Simulation summary

With DFT-PBE, we obtain for MnP-type nickel monosilicide (Pnma) (biaxially strained by +2.4% in the (100) plane, cell otherwise fixed) a mean density of states in a window of roughly ±0.2 eV centred on E_F of 0.310 states/eV per atom, an E_strain of 14.96 meV atom⁻¹ and a mean in-plane normal stress in the tension-positive convention of 7.896 GPa.
Calculations on Li4SnSiP4 (Amm2) with DFT-PBEsol yield a mean density of states in a window of roughly ±0.2 eV centred on E_F of 0.223 states/eV per atom.
Calculations on KLaNb2O6 (P4/mmm) with DFT-r2SCAN yield a mean density of states in a window of roughly ±0.2 eV centred on E_F of 0.270 states/eV per atom.
Calculations on ordered In0.25Ga0.75Te (P3m1) (biaxially strained by +4.5% in the (0001) plane) with DFT (LDA) (remark: doubtful) yield a mean density of states in a window of roughly ±0.2 eV centred on E_F of 0.032 states/eV per atom.
Calculations on CrMoO6 (P4/mmm) with DFT-PBEsol yield a mean density of states in a window of roughly ±0.2 eV centred on E_F of 0.473 states/eV per atom.
With rev-vdW-DF2, we obtain for MoSn2S6 (C2/m) a mean density of states in a window of roughly ±0.2 eV centred on E_F of 0.446 states/eV per atom, a spin polarisation near the Fermi level of 33.25 % and a max. atomic spin moment m_s of 0.483 Bohr magnetons.
With DFT-PBE, we obtain for TiCoGe (P-62m) (biaxially strained by +2.4% in the (11-20) plane, cell otherwise fixed) a mean density of states in a window of roughly ±0.2 eV centred on E_F of 0.818 states/eV per atom, a spin polarisation near the Fermi level of 12.94 % and a max. atomic spin moment m_s of 0.328 Bohr magnetons.
With DFT (LDA), we obtain for AuSbS2 (P4mm) (remark: doubtful) a mean density of states in a window of roughly ±0.2 eV centred on E_F of 0.257 states/eV per atom.